Calculated properties

GGA-PBEsol gives Ga [Cmce] (-1% uniaxial strain along [010]) a lowest optical phonon at the zone centre (negative if imaginary) of 67.24 cm⁻¹. PBE+D3 predicts that zinc silicon nitride [R3m, No. 160] has a volume of 10.6 Å³/atom.